PET-OMat-S (machine-learned potential) gives beta-W (under biaxial strain of +0.75% in the (001) plane) (remark: without LO-TO splitting) a highest optical phonon frequency at Γ of 233 cm-1.